Calculated properties

| Crystal | Space group | Case | Method | Remark | Result |
|---|---|---|---|---|---|
| Mg2 O4 Si1(112̄1) | No. 164 | - | r2SCAN | perhaps lowered by a distortion | E_surf 1.70 J/m2 |
| TaOCl3 | P42/mnm | - | r²SCAN+rVV10 | - | bulk modulus K 27 GPa |
| cubic ReO₃ | - | - | Meep, on r²SCAN | - | wire grid polarizer contrast ratio at 193 nm 4.7 dB; transmission of the wire grid at 193 nm 33 % |
| Al1 N1 O1 Zn1 | No. 92 | - | r²SCANh | - | formation energy per atom -1.54 eV atom⁻¹ |
| Chevrel-phase Mo₃S₄ | - | - | r2SCAN | - | r2SCAN Fermi-surface spread of the superconducting gap Δk, including any spin-orbit correction 18 %; defect-free London length λL calculated with r2SCAN, including the spin-orbit correction if any 181 nm; ξ_clean (r²SCAN, incl. spin-orbit coupling correction, if any) 6 nm; product λ⟨ω²⟩ of EPC constant and mean square phonon frequency in r2SCAN, with any SOC correction 555 meV²; logarithmic average phonon frequency ω_log in r2SCAN, including any spin-orbit correction 15.3 meV |
| Ba3PdO4 | Pmmm | - | r²SCAN+rVV10 | - | bulk modulus K 94 GPa |
| ThZr2N4 | Fd-3m | - | r²SCANh | - | net magnetic moment μ 0.00 μB/atom |
| Mg2B2N | R-3m | (01-15) surface | r2SCAN | - | E_surf 0.90 J/m2 |
| Mg1 O6 Sn2 Sr1 | No. 146 | - | r2SCAN | - | bulk modulus K 131 GPa |
| CaCuPt2O6 | Cmmm | temperature: 300, mass of: Ca, mass: 137.3 | Boltzmann equation in r²SCAN+U, with Ca's mass set to 137.3 | without scattering by spins | directionally averaged κL at 300 K from the r2SCAN+U phonon BTE with one element's mass altered 34.96 W m-1 K-1; lattice thermal conductivity along the most conductive direction at 300 K from the Boltzmann transport equation (r2SCAN+U, atomic mass of one element changed) 52.24 W m-1 K-1; lattice thermal conductivity along the least conductive direction at 300 K (BTE, r2SCAN+U, atomic mass of one element modified) 25.46 W m-1 K-1; ratio of highest to lowest directional lattice thermal conductivity at 300 K from the Boltzmann transport equation with r2SCAN+U and a modified atomic mass for one element 2.05; average κL without isotope scattering at 300 K (r2SCAN+U BTE, one element's mass changed) 36.22 W m-1 K-1; κL along a at 300 K (r2SCAN+U BTE, one element's mass changed) 27.18 W m-1 K-1 |
| Cs2NaInAs2 | Ibam | temperature: 300 | r²SCAN+rVV10 | - | largest principal value of the r2SCAN BTE lattice thermal conductivity tensor at 300 K 1.91 W m-1 K-1; mean κ_lat at 300 K with no phonon–isotope scattering (r2SCAN phonon BTE) 1.35 W m-1 K-1; τ_4ph⁻¹/τ_tot⁻¹ for heat-carrying modes (r2SCAN-BTE, T = 300 K) 10.1 %; Λ at κ_cum/κL = 0.5 (r2SCAN phonon BTE, 300 K) 24.9 nm; κ_lat along the a axis at 300 K from the phonon Boltzmann equation in r2SCAN 1.39 W m-1 K-1; lattice thermal conductivity along the b axis at 300 K (BTE, r2SCAN) 0.75 W m-1 K-1 |
| B4 Fe1 W4 | No. 71 | - | r²SCAN, with independent particles | - | imaginary refractive index k of the film at 193 nm 2.51; index of refraction of the film at 193 nm 2.22; absorber thickness for OD = 3 at λ = 193 nm 41 nm |